## Mo((CH3)3CN)2Cl2 adsorbed on Mo(110) precovered with 6.8 N per nm², 1.75 nm² cell
r2SCAN+rVV10//rev-vdW-DF2 results
remark: the same calculation in rev-vdW-DF2 missed its lab check on clean surfaces; the surface itself rearranges; the layer rearranges into a higher form than its reference, and a lower one may exist; it may split as it lands; an adsorbed state may be short-lived
ΔΔE_ads vs. clean surface (positive = weaker binding): 2.27 eV

## O adatom on the Ru(10-15) surface with an initial O areal density of 5.9 nm⁻², 1.69 nm² surface supercell
optB88-vdW//rev-vdW-DF2 results
remark: the same calculation in rev-vdW-DF2 missed its lab check on clean surfaces; the search may have missed a lower arrangement of the layer; the clean surface's cell may differ in width
ΔΔE_ads vs. clean surface (positive = weaker binding): 0.77 eV